Cd2LiK3H8 (No. 164)
functional: r2SCAN meta-GGA
ab-plane hole mass: 1.7 m0
m_h* (∥ c): 1.7 m0

MnK2Cl4F2 (No. 12)
functional: r2SCAN+U
m_h* along b: 0.99 m0
m_h* (∥ c): 1.2 m0
hole effective mass perpendicular to the bc plane: 24 m0

Cs2CePm2Se6 (C2/m)
functional: r2SCAN+rVV10
hole effective mass at 4 degrees from the crystallographic a direction: 1.0 m0
m_h* along b: 1.3 m0
hole effective mass m_h* at 4° from the (001) normal: 7.8 m0

LaPdSbO6 (P-31c)
functional: r2SCAN meta-GGA
ab-plane hole mass: 7.0 m0
m_h* (∥ c): 3.7 m0

Rb2SeBr4 (No. 139)
functional: r2SCAN+rVV10
ab-plane hole mass: 5.2 m0

RhCdLa2O6 (No. 14)
functional: r2SCAN meta-GGA
hole effective mass m_h* at 16° from the (001) normal: 2.4 m0
m_h* along b: 3.1 m0
hole effective mass at 16 degrees from the crystallographic a direction: 4.6 m0

C30H44P2PtS2 (No. 2)
functional: r2SCAN+rVV10
effective mass of holes in a direction inclined at 7° to [10−1]: 3.5 m0
m_h* (14° from b*): 36 m0

CdK2GeBr6 (No. 146)
functional: r2SCAN+rVV10
ab-plane hole mass: 0.85 m0
m_h* (∥ c): 0.78 m0